compound; symmetry; theory; remark; result
AgCuCdSiTe4; #82; DFT (PBEsol); doubtful: the gap is so narrow that the bands may be inverted; average electron effective mass 0.04 mₑ
Cs2CeBr6; #164; DD-r²SCANH; -; calculated E_gap 3.9 eV
PbCdTe2; C2/m; DFT (PBEsol); -; volume per atom 30 Å³/atom
Ru3Ni2Al5; P2/m; AM05; -; DOS within ~0.2 eV of E_F 0.247 states/eV per atom